Calculated properties

Crystal	Symmetry	Theory	me* [m₀]
Al2BiLuO6	P4/mmm	r2SCAN+rVV10	0.35